Computed values

1. perovskite SrZrO3 with 2 Ba for Sr in 8 formula units, one quasi-random cell, stress-free, space group P21/m: DFT (PBEsol) (remark: not checked against measurements) softest optical mode frequency at Γ (40 atoms per cell, LO-TO splitting not included) 65 cm^-1, ω_max(Γ) (optical modes, 40-atom cell, no LO-TO splitting) 780 cm^-1
2. gas-phase dissociative ionization e⁻ + MoPhF5 → MoPhF4⁺ (rearranged) + F + 2 e⁻: PBE0-D3(BJ)//ωB97X-D3(BJ) (remark: not checked against measurements; a ground state's spin is unsure) 0 K thermochemical threshold energy 11.49 eV
3. amorphous In-Ga-Zn-O (In:Ga:Zn = 1:2:1), O atom (bonded to 2 Ga and 1 Zn; 3.12 Å from the defect) at an O vacancy (charge +2; the missing O was bonded to 3 Ga; nearest metals Ga at 2.0 Å, Ga at 2.1 Å, Ga at 2.2 Å, Zn at 2.7 Å and Zn at 3.1 Å): LAK on r2SCAN geometries (remark: such values missed their lab check; a learned potential made the glass) ¹⁷O quadrupolar coupling constant C_Q 4.98 MHz
4. bare monoclinic WO3(001), ordered monolayer of the phosphonic acid C4H11O3P (R-PO(OH)2 → RPO3H* + H*, R = butyl, H* on a surface anion), 3.69 molecules per nm², 2 per cell: rev-vdW-DF2 (remark: protons moved, so the layer isn't quite the equation's product) N_gauche in the tails 0 per cell, mean count of surface attachment bonds 1 per molecule, average length of the bonds between the molecule's oxygen and surface tungsten 2.19 Å
5. nickel silicide NiSi (Pnma, #62), Si_Ni–V_Ni defect complex: DFT (r2SCAN) (remark: this method missed its lab check on diffusion in compounds) E_f,eff (300 °C, stoichiometric composition) 3.51 eV
6. anatase-phase TiO2 in which 1 La and 1 P replace Ti atoms in a cell of 8 formula units, minimum-energy configuration among those examined, no residual stress, sp. gr. P1, anatase parent-cell axes (a ≤ b), monodomain at constant strain and 0 K: r2SCAN+rVV10 with PBEsol's Born charges and ε∞ (remark: this method missed its lab check; the anatase cell is probably only metastable; the anatase cell is partly reconstructed) differential permittivity along b averaged over fields from −1 to +1 MV/cm 28.5, change in b-axis polarization from 0 to 1 MV/cm, for the stiffer sign of the field 2.35 μC cm⁻², energy stored per unit volume in a 1 MV/cm field along the stiffer of the ±b directions 1.17 J/cm³, electric-field-induced polarisation under 1 MV/cm in the more polarisable sense of the b axis 2.51 μC cm⁻², energy-storage density W at E = 1 MV/cm (E ∥ b, softer polarity) 1.26 J/cm³
7. a-HfO2 with a surface OH coverage of 6.7 per nm², reaction O-[C5H13O2Si]* + Hf(OtBu)4 → O-Hf(OtBu)3* + [C5H13O2Si]OtBu* (Hf(OtBu)4 = tetrakis(tert-butoxo)hafnium) at a full inhibitor layer of trimethoxy(propyl)silane (bound by Si(nPr)(OMe)3 + H* → SiC5H13O2* + CH4O; 2.5 per nm²), less one molecule per cell,, in-plane cell area 1.19 nm²: rev-vdW-DF2//r2SCAN+rVV10 (remark: not checked against measurements; an unconfirmed saddle; crowded by its periodic images; one patch of a glass that a learned potential made) ΔE‡ (from the adsorbed state) 2.19 eV
8. amorphous HfO2 and amorphous SiO2 between TiN(001) electrodes with 1.7 more O per nm², Hf atom (bonded to 6 O at 2.00 to 2.25 Å; bonded to the added O; 2.9 Å into the amorphous HfO2 from the electrode's outer plane) at interstitial O (2.0 Å into the amorphous HfO2 from the electrode's outer plane) in a stack: r2SCAN ΔSCF (remark: atoms' shifts narrowly missed their lab check; one small model of the interface; includes a wider rearrangement of the stack; atoms move off their sites; a final state screened by an electron from the metal, up to 1 eV under the poorly screened one; the oxide's binding energies are probably too high) Hf 4f core-level shift relative to the free HfF4 molecule (solid BE from E_F, molecular BE from E_vac) -8.30 eV
9. amorphous oxide of Ga and Zn in the atomic ratio 2:1, O atom (neighbours Ga at 1.90 Å (which has 5 O), Ga at 1.91 Å (3 O), Zn at 1.95 Å (4 O); 2.38 Å from the defect) at an O vacancy holding one H (charge -1; as H on metal; the missing O was bonded to 2 Ga and 1 Zn; nearest metals Ga at 1.4 Å, Zn at 1.5 Å, Ga at 2.1 Å, Zn at 3.1 Å and Ga at 3.3 Å): DFT (r2SCAN) (remark: such values missed their lab check; a learned potential made the glass; metals trap two of the electrons, and in HSE06 such forms are almost never as stable as charge +1) ¹⁷O quadrupolar coupling constant C_Q 6.11 MHz, EFG asymmetry parameter η 0.10
10. the reaction SiICH3* → SiCH3* + I* on Si-terminated tetragonal WSi2(112): harmonic transition-state theory on r2SCAN+rVV10//rev-vdW-DF2 (remark: the same calculation in rev-vdW-DF2 missed its lab check on barriers; the saddle is mainly another motion than the bond's breaking) 200 °C forward rate constant, log10(k/s⁻¹) 10.6, 300 °C forward rate constant, log10(k/s⁻¹) 10.9, 400 °C forward rate constant, log10(k/s⁻¹) 11.2, log10 of the reverse rate constant in s⁻¹ at 300 °C, per site at unit coverages 7.7
11. step in which adsorbed AlCl2 and adsorbed NiCl2 react to give adsorbed AlCl3 and adsorbed NiCl on Al/Ni-terminated NiAl(110): harmonic transition-state theory on RPBE//rev-vdW-DF2 (remark: the saddle is only one stage's, and another may be higher; DFT didn't follow the whole path) log10 of the forward rate constant in s⁻¹ at 200 °C, per site at unit coverages 7.4, log10 of the forward rate constant in s⁻¹ at 300 °C, per site at unit coverages 8.2, log10 of the forward rate constant in s⁻¹ at 400 °C, per site at unit coverages 8.8, log10 of the reverse rate constant in s⁻¹ at 300 °C, per site at unit coverages 7.8
12. isolated Ni⁰–Cu⁰ atom pair, lowest-lying state found, measured from the free-atom dissociation limit: scalar-relativistic PBE0 (remark: not checked against measurements) interaction energy ΔE_int at 2 Å -1.547 eV
13. gas-phase dissociation CuCp(NMe3) → Cu(NMe3) + Cp: PBE0-D3(BJ)//ωB97X-D3(BJ) (remark: not checked against measurements) BDE(0 K) 3.12 eV
14. indium gallium zinc oxide InGaZnO4 (P2/m, #10), Cr_Ga, ordered cation arrangement, most stable geometry at each charge q: hybrid DFT (HSE06) (remark: not checked against measurements) (0/+1) charge transition level above the VBM 2.01 eV, pressure coefficient of the (+1/0) transition level relative to the valence band maximum 0 meV/GPa, rate of change with pressure of E_C − E_T for the (+1/0) level 23 meV/GPa
15. adsorbate-free W (110) facet, surface W atom (bonded to 10 W, and to N of the adsorbate; 0.1 Å above the adsorbate-free surface's top heavy atom) beside intact adsorbed SiMe3(NMe2), 0.88 nm⁻² coverage: r2SCAN on r2SCAN+rVV10 geometries initial-state Bader charge of W (no core hole) 0.19 e, Bader charge on W in the core-hole state, including the charge of the hole -0.39 e
16. otherwise clean GaAs(001)-β2(2×4), reaction CH3* → CH3(g) (desorption of a radical) at a surface As atom, a neighbouring As bears nothing, the dimer is a top one, 2.55 nm² cell: RPBE//r2SCAN+rVV10 (remark: not checked against measurements) desorption energy 1.13 eV